Calculated properties

amorphous phase of In-Ga-Zn-O with 2:1:1 cation stoichiometry, O atom (bonded to 2 In and 1 Ga; to 3 In and 1 Ga without the defect; 2.69 Å from the defect) at an O vacancy (charge +2; the missing O was bonded to 2 In and 2 Ga; nearest metals In at 2.2 Å, In at 2.5 Å, Ga at 2.5 Å, Ga at 2.6 Å and In at 3.0 Å) by DFT-r2SCAN (remark: not checked against measurements; a learned potential made the glass; includes a lasting rearrangement of the glass; without the cell's charged background, about 0.2 eV higher per unit of positive charge; with the core hole its sign may differ) => initial-state contribution to the O 1s binding energy shift from the average over O atoms in the defect-free film 0.15 eV, initial-state O 1s core-level binding energy shift relative to the same atom in the defect-free structure 0.10 eV
a-GaZnO (Ga:Zn = 1:2), O atom (bonded to 1 Ga and 3 Zn; 3.94 Å from the defect) at an O vacancy holding one H (charge +1; as H on metal; the missing O was bonded to 2 Ga and 1 Zn; nearest metals Ga at 1.8 Å, Zn at 1.9 Å, Zn at 2.5 Å, Ga at 3.2 Å and Zn at 3.6 Å) by DFT-r2SCAN (remark: not checked against measurements; a learned potential made the glass; includes a lasting rearrangement of the glass; without the cell's charged background, about 0.2 eV higher per unit of positive charge; with the core hole its sign may differ) => initial-state contribution to the O 1s binding energy shift from the average over O atoms in the defect-free film 0.48 eV, initial-state O 1s core-level binding energy shift relative to the same atom in the defect-free structure 0.07 eV
amorphous phase of In-Ga-Zn-O with 1:3:2 cation stoichiometry, O atom (bonded to 1 In, 1 Ga and 3 Zn; 3.83 Å from the defect) at interstitial H (charge -1; as a hydroxyl; nearest metals Zn at 2.6 Å, Ga at 2.6 Å, Ga at 2.7 Å, In at 3.3 Å and In at 3.3 Å) by DFT-r2SCAN (remark: not checked against measurements; a learned potential made the glass; metals trap two of the electrons, and in HSE06 such forms are almost never as stable as charge +1; without the cell's charged background, about 0.2 eV higher per unit of positive charge; with the core hole its sign may differ) => initial-state contribution to the O 1s binding energy shift from the average over O atoms in the defect-free film -0.17 eV, initial-state O 1s core-level binding energy shift relative to the same atom in the defect-free structure -0.04 eV
amorphous phase of In-Ga-Zn-O with 3:1:1 cation stoichiometry, O atom (bonded to 2 In, 1 Ga and 1 Zn; 3.44 Å from the defect) at an O vacancy (charge +2; the missing O was bonded to 1 In and 3 Zn; nearest metals Zn at 2.2 Å, Zn at 2.6 Å, In at 2.7 Å, Zn at 2.7 Å and Zn at 3.3 Å) by DFT-r2SCAN (remark: not checked against measurements; a learned potential made the glass; without the cell's charged background, about 0.2 eV higher per unit of positive charge; with the core hole its sign may differ) => initial-state contribution to the O 1s binding energy shift from the average over O atoms in the defect-free film 0.24 eV, initial-state O 1s core-level binding energy shift relative to the same atom in the defect-free structure -0.15 eV
low-density a-InGaZnO4 (ρ = 4.75 g/cm³), O atom (bonded to 1 Ga and 2 Zn; 3.17 Å from the defect) at an O vacancy holding one H (charge -1; as H on metal; the missing O was bonded to 2 In and 1 Zn; nearest metals In at 2.1 Å, In at 2.1 Å, Zn at 2.2 Å, Zn at 2.7 Å and Zn at 3.6 Å) by DFT-r2SCAN (remark: not checked against measurements; a learned potential made the glass; metals trap two of the electrons, and in HSE06 such forms are almost never as stable as charge +1; without the cell's charged background, about 0.2 eV higher per unit of positive charge; with the core hole its sign may differ) => initial-state contribution to the O 1s binding energy shift from the average over O atoms in the defect-free film -0.36 eV, initial-state O 1s core-level binding energy shift relative to the same atom in the defect-free structure -0.04 eV
amorphous phase of In-Ga-Zn-O with 1:2:1 cation stoichiometry, O atom (bonded to 3 Ga; 2.66 Å from the defect) at an O vacancy (charge 0; the missing O was bonded to 3 Ga; nearest metals Ga at 1.5 Å, Ga at 1.7 Å, Ga at 2.6 Å, Ga at 3.4 Å and Zn at 3.4 Å) by DFT-r2SCAN (remark: not checked against measurements; a learned potential made the glass; with the core hole its sign may differ) => initial-state contribution to the O 1s binding energy shift from the average over O atoms in the defect-free film 0.17 eV, initial-state O 1s core-level binding energy shift relative to the same atom in the defect-free structure -0.09 eV
amorphous phase of In-Ga-Zn-O with 5:1:6 cation stoichiometry, O atom (bonded to 2 In and 1 Zn; 3.13 Å from the defect) at interstitial H (charge -1; as H on metal; nearest metals Zn at 1.6 Å, Zn at 1.7 Å, In at 2.7 Å, In at 3.4 Å and Ga at 3.6 Å) by DFT-r2SCAN (remark: not checked against measurements; a learned potential made the glass; usually not the lowest form at this charge; includes a lasting rearrangement of the glass; without the cell's charged background, about 0.2 eV higher per unit of positive charge; with the core hole its sign may differ) => initial-state contribution to the O 1s binding energy shift from the average over O atoms in the defect-free film -0.51 eV, initial-state O 1s core-level binding energy shift relative to the same atom in the defect-free structure -0.20 eV
a-InGaO (In:Ga = 1:2), O atom (bonded to 3 Ga; 3.25 Å from the defect) at an O vacancy (charge 0; the missing O was bonded to 1 In and 2 Ga; nearest metals Ga at 1.6 Å, Ga at 1.7 Å, In at 2.2 Å, In at 3.3 Å and Ga at 3.5 Å) by DFT-r2SCAN (remark: not checked against measurements; a learned potential made the glass; with the core hole its sign may differ) => initial-state contribution to the O 1s binding energy shift from the average over O atoms in the defect-free film 0.34 eV, initial-state O 1s core-level binding energy shift relative to the same atom in the defect-free structure 0.07 eV